DFT results

With GGA-PBEsol, we obtain for Ge substituting for Ga (site 4 of 4) in CdGa4Bi4S in Cm (1 in 12) a lattice constant a of 7.723 Å, a lattice constant b of 4.453 Å, a lattice constant c of 17.97 Å, a mean distance from the doped site to its 4 nearest neighbours of 2.774 Å and a change in volume per atom of 0.786 %.